Formula; Symmetry; System; Theory; Remark; Result
dried amorphous SiO2, with strained, exposed Si and 1.4 free OH per nm²; -; "O atom (in C3H9HfO3; bonded to C and Hf; accepting an H bond from O; one of 2 alike) of reacted Hf(OMe)4 (split into C3H9HfO3 (on O and Si) and CH3O (on Si)), coverage 0.69 per nm²"; r2SCAN ΔSCF on r2SCAN+rVV10 geometries; "not checked against measurements; one small patch, and a learned potential made the glass; the surface is metastable, as it has a lower form; other products may be lower"; "EB(O 1s) − EB(O 1s of O bonded to C and Hf in Hf(OMe)4 gas) -0.32 eV; initial-state part of the O 1s shift (relative to O bonded to C and Hf in gaseous Hf(OMe)4) 0.48 eV; final-state (screening) part of the O 1s shift (relative to O bonded to C and Hf in gaseous Hf(OMe)4) -0.80 eV"
Si4O5N2/Si(001) stack; -; "O atom (bonded to 2 Si at 1.64 to 1.67 Å with an angle of 119°; 0.3 Å from the defect's centre; 1.3 Å into the amorphous Si4O5N2 from the interface) at an N vacancy (charge +1; 1.0 Å into the amorphous Si4O5N2 from the interface) in a stack"; PBEsol ΔSCF on HSE06 geometries; "atoms' shifts narrowly missed their lab check; one small model of the interface; atoms move off their sites"; "ΔBE (O 1s, same atom, with defect minus without) 1.22 eV; initial-state part of the defect-induced O 1s BE shift (same atom, with vs. without the defect) 0.60 eV; final-state (screening) contribution to the O 1s binding energy shift relative to the same atom in the defect-free structure 0.62 eV"
bare W(110) surface; -; "O atom (bonded to 3 W of the surface; one of 4 alike) of reacted RuO4 (split into Ru (on W) and 4 × O (on W)), coverage 0.88 per nm²"; r2SCAN ΔSCF on r2SCAN+rVV10 geometries; "not checked against measurements; other products may be lower"; "O 1s CLS vs. Ru-bonded O in gas-phase RuO4 (WF of the adsorbate-free surface added) -3.97 eV; initial-state contribution to the oxygen 1s chemical shift from oxygen bonded to ruthenium in RuO4 vapour, corrected by adding the adsorbate-free substrate's work function -1.11 eV; O 1s final-state shift (screening part only) vs. Ru-bonded O in RuO4(g), after adding the adsorbate-free surface work function -2.86 eV"
bare Ir(111); -; "O atom (bonded to O, and to Ir of the surface; one of 2 alike) of intact adsorbed O2, coverage 0.98 per nm²"; RPBE ΔSCF on r2SCAN+rVV10 geometries; not checked against measurements; O 1s chemical shift from oxygen bonded to 2 H in the free H2O molecule, vacuum-referenced by adding the adsorbate-free surface's work function -3.71 eV
amorphous InGaZnO4 quenched at 270 K/ps; -; "O atom (neighbours Ga at 1.81 Å (which has 3 O), Zn at 2.00 Å (4 O), In at 2.07 Å (6 O); 2.91 Å from the defect) at interstitial H (charge -1; as H on metal; nearest metals Ga at 1.6 Å, Zn at 3.0 Å, In at 3.0 Å, Zn at 3.1 Å and Ga at 3.2 Å)"; LAK ΔSCF on r2SCAN geometries; "not checked against measurements; a learned potential made the glass; usually not the lowest form at this charge; includes a lasting rearrangement of the glass; without the cell's charged background, about 0.2 eV higher per unit of positive charge"; core-electron binding energy shift ΔCEBE of O 1s from the O mean in the defect-free film -0.16 eV
amorphous In-Zn oxide (In:Zn = 1:1); -; "O atom (of a hydroxyl; neighbours In at 2.12 Å (which has 5 O), In at 2.18 Å (5 O); H at 0.978 Å; 0.98 Å from the defect) at an O vacancy holding two H (charge +2; as one H on metal and a hydroxyl; the missing O was bonded to 3 In and 1 Zn; nearest metals Zn at 1.9 Å, In at 2.2 Å, In at 2.2 Å, In at 2.7 Å and Zn at 3.3 Å)"; LAK ΔSCF on r2SCAN geometries; "a learned potential made the glass; the structure isn't a minimum in HSE06; without the cell's charged background, about 0.2 eV higher per unit of positive charge"; core-electron binding energy shift ΔCEBE of O 1s from the O mean in the defect-free film 1.50 eV
amorphous 4:1:1 indium-gallium-zinc oxide; -; "O atom (neighbours In at 2.06 Å (which has 5 O), In at 2.10 Å (5 O), In at 2.13 Å (5 O); 2.61 Å from the defect) at an O vacancy (charge 0; the missing O was bonded to 2 In and 2 Ga; nearest metals Ga at 1.5 Å, Ga at 1.7 Å, In at 2.3 Å, In at 2.4 Å and Ga at 3.4 Å)"; HSE06 ΔSCF on r2SCAN geometries; "not checked against measurements; a learned potential made the glass; the structure isn't a minimum in HSE06"; core-electron binding energy shift ΔCEBE of O 1s from the O mean in the defect-free film -0.14 eV
amorphous SiO2 on an amorphous InGaZnO4 substrate (structural model 2); -; "O atom (bonded to 1 Si at 1.60 Å and 1 Zn at 1.91 Å with an angle of 124°; 3.2 Å from the defect's centre; 0.1 Å into the amorphous SiO2 from the interface) at an O vacancy with added 2 F (charge 0; 1.5 Å into the amorphous InGaZnO4 from the interface) in a stack"; HSE06 ΔSCF; "atoms' shifts narrowly missed their lab check; one small model of the interface; includes a wider rearrangement of the stack"; ΔBE (O 1s, same atom, with defect minus without) -0.68 eV
amorphous In-Zn mixed oxide with a molar In-to-Zn ratio of 2:1; -; random atom, defect-free; HSE06 ΔSCF on r2SCAN geometries; "not checked against measurements; a learned potential made the glass"; "maximum ΔEB(O 1s) over 16 sites, referenced to the mean for O in the defect-free film 0.38 eV; O 1s ΔBE spread (1σ over 16 sites) 0.26 eV; O 1s XPS binding energy shift from the oxygen average of the defect-free film, mean of the 3 sites coordinated to 2 In and 2 Zn -0.16 eV; O 1s XPS binding energy shift from the oxygen average of the defect-free film, mean of the 3 sites coordinated to 3 In and 1 Zn 0.20 eV; average O 1s binding energy shift of the 4 O atoms coordinated by 4 In, with respect to the O average in the defect-free film 0.16 eV; O 1s XPS binding energy shift from the oxygen average of the defect-free film, mean of the 3 sites coordinated to 1 In and 3 Zn -0.07 eV"
amorphous Al2O3 with an orthorhombic Hf0.5Zr0.5O2(100) overlayer; -; "O atom (bonded to 2 Hf at 2.03 to 2.17 Å and 1 Zr at 2.12 Å; 5.8 Å into the orthorhombic Hf0.5Zr0.5O2 from the interface) in a stack"; PBEsol ΔSCF on HSE06 geometries; "atoms' shifts narrowly missed their lab check; one small model of the interface; the alloy is an ordered stand-in"; "ΔEB(O 1s) relative to the average in the orthorhombic Hf0.5Zr0.5O2 interior -0.18 eV; initial-state part of the O 1s shift (relative to the mean line inside the orthorhombic Hf0.5Zr0.5O2) -0.19 eV; final-state (screening) part of the O 1s shift (relative to the mean line inside the orthorhombic Hf0.5Zr0.5O2) 0.01 eV"
Mo(110)-(2×1)-O (θ = 1/2, 3-fold hollow sites); -; O atom (bonded to C, and to 2 Mo of the surface) of intact adsorbed EtCOOH, coverage 0.89 per nm²; RPBE ΔSCF on r2SCAN+rVV10 geometries; not checked against measurements; core-level O 1s binding-energy shift (relative to O bonded to C in gaseous EtCOOH, after adding the adsorbate-free surface's work function) -0.27 eV
SiO2/Si(111) stack; -; "O atom (bonded to 2 Si at 1.62 Å with an angle of 148°; 2.5 Å from the defect's centre; 1.0 Å into the amorphous SiO2 from the interface) at interstitial H (charge +1; 0.7 Å into the Si from the interface) in a stack"; HSE06 ΔSCF; "atoms' shifts narrowly missed their lab check; one small model of the interface"; ΔBE (O 1s, same atom, with defect minus without) 0.82 eV
amorphous 1:2:1 indium-gallium-zinc oxide; -; "O atom (neighbours Ga at 1.85 Å (which has 4 O), Ga at 1.87 Å (4 O), Zn at 1.99 Å (3 O); 2.55 Å from the defect) at an O vacancy (charge 0; the missing O was bonded to 1 In, 2 Ga and 1 Zn; nearest metals In at 1.4 Å, Ga at 1.8 Å, Zn at 2.5 Å, Ga at 2.5 Å and Ga at 3.5 Å)"; LAK ΔSCF on r2SCAN geometries; "not checked against measurements; a learned potential made the glass"; core-electron binding energy shift ΔCEBE of O 1s from the O mean in the defect-free film 0.39 eV
monoclinic gallium(III) oxide; -; substitutional Ti on the Ga site, charge +1, on the Ga site with 6 O at 1.94 to 2.08 Å, atom: O with 2 Ga at 1.87 to 2.03 Å and 1 Ti at 1.88 Å, 1.9 Å from the defect; r2SCAN ΔSCF; such values missed their lab check; "ΔEB(O 1s) relative to the same site in the perfect lattice 0.69 eV; O 1s core-level binding energy shift relative to the average over O sites in the perfect crystal 0.47 eV; initial-state component of the oxygen 1s XPS chemical shift, referenced to the same crystallographic site in the defect-free host 0.98 eV; ΔEB(O 1s) due to final-state effects (vs. the same site in the pristine host) -0.29 eV"
amorphous Si3N4 with 4.3 NH2 and 4.3 NH per nm²; -; O atom (bonded to Ru, and to N of the surface) of intact adsorbed RuO4, coverage 0.86 per nm²; PBEsol ΔSCF on r2SCAN+rVV10 geometries; "not checked against measurements; one small patch, and a learned potential made the glass; the surface is metastable, as it has a lower form; a bond of the surface opens; less sure, as electrons probably drifted into a level that the hole pulls down"; EB(O 1s) − EB(O 1s, O bonded to Ru in RuO4 gas) -3.14 eV
amorphous 4:2:3 indium-gallium-zinc oxide; -; O atom (neighbours Ga at 1.91 Å (which has 5 O), Ga at 2.13 Å (5 O), Ga at 2.23 Å (5 O), In at 2.25 Å (5 O)), defect-free, quenched sample 6; LAK ΔSCF on r2SCAN geometries; "not checked against measurements; a learned potential made the glass"; core-electron binding energy shift ΔCEBE of O 1s from the O mean in the defect-free film 0.22 eV
layer of (001)-oriented m-HfO2 with an amorphous SiO2 underlayer; -; "O atom (bonded to 2 Hf at 1.89 to 2.03 Å with an angle of 113°; 4.5 Å from the defect's centre; 0.3 Å into the monoclinic HfO2 from the interface) at an O vacancy with added 2 H (charge 0; 0.3 Å into the amorphous SiO2 from the interface) in a stack"; HSE06 ΔSCF; "atoms' shifts narrowly missed their lab check; one small model of the interface; atoms move off their sites"; ΔBE (O 1s, same atom, with defect minus without) 0.10 eV
monoclinic hafnia; -; Sn–F defect pair (Sn_Hf–F_i), charge -1, atom: O with 2 Hf at 2.04 to 2.05 Å and 1 Sn at 2.15 Å, 2.2 Å from the defect; PBEsol ΔSCF on r2SCAN geometries; such values missed their lab check; "ΔEB(O 1s) relative to the same site in the perfect lattice -0.35 eV; O 1s core-level binding energy shift relative to the average over O sites in the perfect crystal -0.59 eV"
bare alpha-Al2O3 (0001); -; O atom (bonded to C and Si, and to Al of the surface) of intact adsorbed SiMe3(OMe), coverage 0.73 per nm²; r2SCAN ΔSCF on r2SCAN+rVV10 geometries; "not checked against measurements; at best metastable, as a reacted form is lower"; "core-level O 1s binding-energy shift (relative to O bonded to C and Si in gaseous SiMe3(OMe)) 1.29 eV; initial-state part of the O 1s shift (relative to O bonded to C and Si in gaseous SiMe3(OMe)) 2.31 eV; final-state (screening) part of the O 1s shift (relative to O bonded to C and Si in gaseous SiMe3(OMe)) -1.02 eV"
amorphous In-Ga-Zn oxide (In:Ga:Zn = 10:1:1); -; "O atom (neighbours Ga at 1.88 Å (which has 3 O), In at 2.10 Å (5 O), In at 2.14 Å (5 O); 2.59 Å from the defect) at an O vacancy holding one H (charge -1; as H on metal; the missing O was bonded to 3 In; nearest metals Ga at 1.6 Å, In at 2.1 Å, In at 2.1 Å, In at 2.2 Å and In at 3.9 Å)"; r2SCAN ΔSCF; "not checked against measurements; a learned potential made the glass; it may ionize in a larger cell; metals trap two of the electrons, and in HSE06 such forms are almost never as stable as charge +1; without the cell's charged background, about 0.2 eV higher per unit of positive charge"; core-electron binding energy shift ΔCEBE of O 1s from the O mean in the defect-free film -0.40 eV
ZB gallium arsenide; -; O interstitial, charge -2, atom: O with 4 Ga at 2.06 Å, part of the defect; HSE06 ΔSCF on r2SCAN geometries; "such values missed their lab check; one k-point can split like atoms by about 0.3 eV"; ΔEB(O 1s) relative to O_As (q = +1) -2.46 eV
rutile SnO2; P42/mnm; Rh on Sn's site, charge -1, atom: O with 2 Sn at 2.03 to 2.04 Å and 1 Rh at 2.05 Å, 2.1 Å from the defect; PBEsol ΔSCF on r2SCAN geometries; such values missed their lab check; O 1s BE shift vs. pristine crystal -0.63 eV
hydroxylated wurtzite ZnO(0001) (5.6 bridging OH/nm²); -; "O atom (in C2H5O3Zn; bonded to O and C) of the adsorbed product of the step O-ZnEt* + O3 → O-Zn(CH2CH2-OOOH)* (earlier: ZnEt2 binds at O-H and loses Et as C2H6), coverage 0.92 per nm²"; PBEsol ΔSCF on r2SCAN+rVV10 geometries; "not checked against measurements; the slab has an unscreened polarization field; the product may have lower forms; less sure, as electrons probably drifted into a level that the hole pulls down"; O 1s XPS chemical shift referenced to the O-bonded O atom of gas-phase O3 -4.65 eV
ordered Hf0.5Zr0.5O2; Pc; substitutional Cu on the Hf site, polar orthorhombic phase, Hf and Zr in alternate (001) planes, charge -3, atom: O with 1 Hf at 1.98 Å, 1 Zr at 2.05 Å and 1 Cu at 2.11 Å, 2.1 Å from the defect; r2SCAN ΔSCF; such values missed their lab check; "ΔEB(O 1s) relative to the same site in the perfect lattice -0.76 eV; O 1s core-level binding energy shift relative to the average over O sites in the perfect crystal -0.98 eV; initial-state component of the oxygen 1s XPS chemical shift, referenced to the same crystallographic site in the defect-free host -0.60 eV; ΔEB(O 1s) due to final-state effects (vs. the same site in the pristine host) -0.16 eV"